{"formula": "Sc2Mo3Zn", "sg": "P63/mmc, No. 194", "xc": "PBE", "formation energy from the elements [eV atom⁻¹]": -0.06}